At the r2SCAN + SOC level, orthorhombic Na2PtTe2 in Cmc21, #36 shows an electronic band gap at the r2SCAN+SOC level of 0.89 eV.
According to r2SCAN + SOC, monoclinic Tl5Ag3(P2S6)2 in C2/c, #15 has an electronic band gap at the r2SCAN+SOC level of 1.85 eV.
At the r2SCAN + SOC level, monoclinic Na2LiBr3 in C2/m, #12 shows an electronic band gap at the r2SCAN+SOC level of 5.10 eV.
According to r2SCAN + SOC, monoclinic ScGaO3 in C2/c, #15 has an electronic band gap at the r2SCAN+SOC level of 4.19 eV.